Simulation summary

At the Boltzmann equation in r2SCAN, with Be's mass set to 24.3 level, CdBeSi2P4 (space group I-4) (temperature: 300, mass of: Be, mass: 24.3) shows an orientation-averaged phonon thermal conductivity at 300 K from the Boltzmann transport equation using r²SCAN and a modified mass for one element of 19.69 W m⁻¹ K⁻¹, a maximum directional κ$_{L}$ at 300 K from the r2SCAN phonon Boltzmann transport equation with one element's mass modified of 20.07 W m⁻¹ K⁻¹, a lattice thermal conductivity along the least conductive direction at 300 K (BTE, r2SCAN, one element's atomic mass modified) of 18.92 W m⁻¹ K⁻¹, a lattice thermal conductivity anisotropy κ$_{max}$/κ$_{min}$ at 300 K with one element's mass changed (BTE, r2SCAN) of 1.06, an isotopically pure average lattice thermal conductivity at 300 K (r2SCAN, BTE, one element's mass changed) of 20.26 W m⁻¹ K⁻¹ and an average phonon linewidth-to-frequency ratio at 300 K from the r2SCAN Boltzmann transport equation with the mass of one element modified of 0.54 %.
According to r2SCAN meta-GGA, TaVO5 (space group Pnma) has a ΔH$_{f}$ of -2.83 eV/atom.
According to r2SCAN+rVV10, for the best-conducting or the mean polarisation, orthorhombic AsAu$_{3}$Sr$_{2}$ (space group Imm2, orthorhombic) has a photon energy at which the interband ε$_{2}$ reaches 1 for the best-conducting or the mean polarization of 0.35 eV.
At the MPB, on r2SCAN with the gap of G0W0 from r2SCAN level, GaAl2P3 (space group Cc) (gap: G0W0, wavelength: 532, height: 106) shows a smallest distance between the centers of two waveguides for 532 nm light of 484 nm.
At the r2SCAN meta-GGA level, cubic CoFe (110) (space group Fd$\bar{3}$m, cubic) shows a surface energy γ of 2.55 J/m2.
At the r2SCAN meta-GGA level, W2AlSi3 (space group C2) shows a net spin moment of 0.00 μB/atom.
According to MPB, on r2SCAN with the gap of HSE06, pyrochlore Y2Ti2O7 (space group Fd-3m) has a shortest anomalous-dispersion wavelength λ$_{min}$ of a waveguide of 635 nm.
At the r2SCAN meta-GGA level, orthorhombic FeGeTa (space group Pnma, orthorhombic) shows a bulk elastic modulus of 185 GPa.
At the r2SCAN meta-GGA level, bct Sn (space group I4/mmm) shows a net spin moment of 0.00 μB/atom.
According to Boltzmann equation in r2SCAN, monoclinic CuTe$_{2}$Y (space group P2/m, monoclinic) has a r2SCAN BTE coherent share of κ$_{lat}$ at 300 K of 9.02 %, a κ$_{ph}$ anisotropy (most conductive over least conductive direction) at T = 300 K in r2SCAN of 1.81, a smallest principal value of the lattice thermal conductivity tensor at 300 K calculated with the r²SCAN functional of 1.32 W m⁻¹ K⁻¹, a mode-averaged phonon linewidth normalized by frequency at 300 K with the r2SCAN meta-GGA of 3.7 % and a directionally averaged lattice thermal conductivity κ$_{L}$ at 300 K from the r2SCAN phonon BTE of 1.82 W m⁻¹ K⁻¹.
At the r2SCAN meta-GGA level, the (20-25) surface of Sr2Pd3In (space group R-3m) shows a work function φ of 2.89 eV.
According to the Boltzmann equation for a metal (r2SCAN, scaled by Ziman's formula, with PBEsol's spin-orbit correction), Ca3La3Pt4 (space group Amm2) has a phonon contribution to the resistivity at 77 K from Ziman's formula with the r2SCAN functional and any spin-orbit coupling (SOC) correction of 29.01 μΩ-cm.